{"compound": "amorphous Ga-Zn oxide (Ga:Zn = 1:2)", "system": "Zn atom (bonded to 4 O at 1.94 to 2.12 Å), defect-free, quenched sample 3", "method": "DFT (r2SCAN)", "remark": "such values missed their lab check; a learned potential made the glass", "nuclear quadrupole coupling constant C_Q of ⁶⁷Zn [MHz]": 13.3, "η_Q": 0.53}
{"compound": "amorphous ternary oxide containing indium and zinc in a mole ratio of 1 to 1", "system": "Zn atom (bonded to 4 O at 1.90 to 2.06 Å) (the 2nd highest in coupling of 3 such), defect-free, melt-quenched sample 6", "method": "DFT (r2SCAN)", "remark": "such values missed their lab check; a learned potential made the glass", "nuclear quadrupole coupling constant C_Q of ⁶⁷Zn [MHz]": 26.1, "η_Q": 0.36}
{"compound": "amorphous InGaZnO_x (In/Ga/Zn molar ratio 1/1/4)", "system": "Zn atom (bonded to 4 O; 2.79 Å from the defect) at interstitial H (charge -1; as a hydroxyl; nearest metals Zn at 2.4 Å, Ga at 2.6 Å, Zn at 2.6 Å, Ga at 2.7 Å and Zn at 2.8 Å)", "method": "LAK on r2SCAN geometries", "remark": "such values missed their lab check; a learned potential made the glass; the structure isn't a minimum in HSE06; it may ionize in a larger cell; metals trap two of the electrons, and in HSE06 such forms are almost never as stable as charge +1; includes a lasting rearrangement of the glass", "nuclear quadrupole coupling constant C_Q of ⁶⁷Zn [MHz]": 39.5}
{"compound": "amorphous InGaZnO_x (In/Ga/Zn molar ratio 1/4/1)", "system": "Zn atom (bonded to 4 O; 2.40 Å from the defect) at interstitial H (charge +1; as a hydroxyl; nearest metals Ga at 2.3 Å, Zn at 2.4 Å, Zn at 2.4 Å, Ga at 2.7 Å and Ga at 3.0 Å)", "method": "DFT (r2SCAN)", "remark": "such values missed their lab check; a learned potential made the glass; the sign means little, as η is near 1", "nuclear quadrupole coupling constant C_Q of ⁶⁷Zn [MHz]": -28.3, "η_Q": 0.94}
{"compound": "amorphous ternary oxide containing indium and zinc in a mole ratio of 1 to 5", "system": "Zn atom (bonded to 5 O; 3.80 Å from the defect) at interstitial H (charge -1; as H on metal; nearest metals Zn at 1.6 Å, Zn at 1.7 Å, Zn at 2.9 Å, Zn at 3.2 Å and Zn at 3.2 Å)", "method": "HSE06 on r2SCAN geometries", "remark": "such values missed their lab check; a learned potential made the glass; usually not the lowest form at this charge; includes a lasting rearrangement of the glass", "nuclear quadrupole coupling constant C_Q of ⁶⁷Zn [MHz]": 27.5}
{"compound": "amorphous ternary oxide containing indium and zinc in a mole ratio of 1 to 2", "system": "Zn atom (bonded to 4 O; to 5 O without the defect; 3.59 Å from the defect) at an O vacancy (charge +2; the missing O was bonded to 2 In and 2 Zn; nearest metals In at 2.4 Å, In at 2.4 Å, Zn at 2.5 Å, Zn at 2.5 Å and Zn at 2.8 Å)", "method": "LAK on r2SCAN geometries", "remark": "such values missed their lab check; a learned potential made the glass; includes a lasting rearrangement of the glass", "nuclear quadrupole coupling constant C_Q of ⁶⁷Zn [MHz]": 16.0}
{"compound": "melt-quenched amorphous InGaZnO₄ (quench rate 3 K/ps)", "system": "Zn atom (bonded to 4 O; 3.88 Å from the defect) at an O vacancy with one H 2.2 Å away (charge -1; as H on metal; the missing O was bonded to 2 Ga and 1 Zn; the metals nearest to the vacant site are Ga at 1.6 Å, Ga at 1.6 Å, Zn at 2.1 Å, Ga at 3.2 Å and Zn at 3.4 Å)", "method": "HSE06 on r2SCAN geometries", "remark": "such values missed their lab check; a learned potential made the glass; metals trap two of the electrons, and in HSE06 such forms are almost never as stable as charge +1", "nuclear quadrupole coupling constant C_Q of ⁶⁷Zn [MHz]": 36.0}
{"compound": "amorphous Ga-Zn oxide (Ga:Zn = 1:1)", "system": "Zn atom (bonded to 4 O at 1.91 to 2.07 Å), defect-free, quenched sample 5", "method": "DFT (r2SCAN)", "remark": "such values missed their lab check; a learned potential made the glass", "nuclear quadrupole coupling constant C_Q of ⁶⁷Zn [MHz]": -22.7, "η_Q": 0.63}
{"compound": "amorphous In-Ga-Zn oxide (In:Ga:Zn = 1:3:6)", "system": "Zn atom (bonded to 4 O at 1.94 to 2.04 Å), defect-free, quenched sample 7", "method": "HSE06 on r2SCAN geometries", "remark": "such values missed their lab check; a learned potential made the glass", "nuclear quadrupole coupling constant C_Q of ⁶⁷Zn [MHz]": 22.9}
{"compound": "amorphous In-Zn oxide (In:Zn = 1:3)", "system": "Zn atom (bonded to 5 O; 2.50 Å from the defect) at interstitial H (charge -1; as a hydroxyl; nearest metals Zn at 2.3 Å, Zn at 2.4 Å, Zn at 2.5 Å, Zn at 2.5 Å and Zn at 2.5 Å)", "method": "HSE06 on r2SCAN geometries", "remark": "such values missed their lab check; a learned potential made the glass; it may ionize in a larger cell; metals trap two of the electrons, and in HSE06 such forms are almost never as stable as charge +1", "nuclear quadrupole coupling constant C_Q of ⁶⁷Zn [MHz]": 19.4}
{"compound": "amorphous InGaZnO_x (In/Ga/Zn molar ratio 3/2/1)", "system": "Zn atom (bonded to 5 O at 1.91 to 2.22 Å), defect-free, melt-quenched sample 7", "method": "DFT (r2SCAN)", "remark": "such values missed their lab check; a learned potential made the glass", "nuclear quadrupole coupling constant C_Q of ⁶⁷Zn [MHz]": 21.4, "η_Q": 0.38}
{"compound": "amorphous InGaZnO_x (In/Ga/Zn molar ratio 2/1/2)", "system": "Zn atom (bonded to 4 O at 1.92 to 2.08 Å), defect-free, melt-quenched sample 6", "method": "HSE06 on r2SCAN geometries", "remark": "such values missed their lab check; a learned potential made the glass", "nuclear quadrupole coupling constant C_Q of ⁶⁷Zn [MHz]": -19.4}
{"compound": "amorphous ternary oxide containing gallium and zinc in a mole ratio of 1 to 5", "system": "Zn atom (bonded to 4 O; 2.51 Å from the defect) at interstitial H (charge -1; as H on metal; nearest metals Zn at 1.7 Å, Zn at 2.0 Å, Zn at 2.4 Å, Zn at 2.5 Å and Zn at 2.9 Å)", "method": "DFT (r2SCAN)", "remark": "such values missed their lab check; a learned potential made the glass; usually not the lowest form at this charge", "nuclear quadrupole coupling constant C_Q of ⁶⁷Zn [MHz]": -21.4, "η_Q": 0.86}
{"compound": "amorphous InGaZnO_x (In/Ga/Zn molar ratio 5/1/6)", "system": "Zn atom (with a share of the trapped electrons; neighbours O at 2.00, 2.24 and 2.26 Å; H at 1.67 Å; nearest metal Zn at 2.46 Å; 1.67 Å from the defect) at an O vacancy with one H 2.7 Å away (charge -1; as H on metal; the missing O was bonded to 1 In and 3 Zn; the metals nearest to the vacant site are Zn at 1.6 Å, Zn at 1.8 Å, In at 2.0 Å, Zn at 2.2 Å and Zn at 3.1 Å)", "method": "LAK on r2SCAN geometries", "remark": "such values missed their lab check; a learned potential made the glass; it may ionize in a larger cell; metals trap two of the electrons, and in HSE06 such forms are almost never as stable as charge +1", "nuclear quadrupole coupling constant C_Q of ⁶⁷Zn [MHz]": 10.9, "η_Q": 0.56}
{"compound": "amorphous InGaZnO_x (In/Ga/Zn molar ratio 1/3/2)", "system": "Zn atom (bonded to 4 O; 3.08 Å from the defect) at interstitial H (charge +1; as a hydroxyl; nearest metals Ga at 2.4 Å, Zn at 2.6 Å, Ga at 2.7 Å, Ga at 2.9 Å and Zn at 3.0 Å)", "method": "HSE06 on r2SCAN geometries", "remark": "such values missed their lab check; a learned potential made the glass; the sign means little, as η is near 1", "nuclear quadrupole coupling constant C_Q of ⁶⁷Zn [MHz]": -8.5}
{"compound": "amorphous InGaZnO_x (In/Ga/Zn molar ratio 1/1/2)", "system": "Zn atom (bonded to 4 O; 3.58 Å from the defect) at interstitial H (charge +1; as a hydroxyl; nearest metals Zn at 2.4 Å, Zn at 2.6 Å, Zn at 2.8 Å, Ga at 2.9 Å and In at 3.0 Å)", "method": "DFT (r2SCAN)", "remark": "such values missed their lab check; a learned potential made the glass; includes a lasting rearrangement of the glass", "nuclear quadrupole coupling constant C_Q of ⁶⁷Zn [MHz]": 26.9, "η_Q": 0.47}